First-principles data

At the HSE06@PBE level, SnGeSi2O8 (space group Imm2, no. 44) shows a theoretical band gap of 4.47 eV. According to GLLB-SC, ZrPbO2Se (space group P4/mmm, no. 123) has a theoretical band gap of 1.87 eV.